First-principles data

B3LYP run on ordered Cd0.25Hg0.75Se in #121, arsenic substitutional on selenium (As_{Se}), substitution level 1/16 (remark: doubtful) finished: total spin moment per cell = 2.999 Bohr magnetons, largest local spin magnetic moment μ_spin = 0.302 Bohr magnetons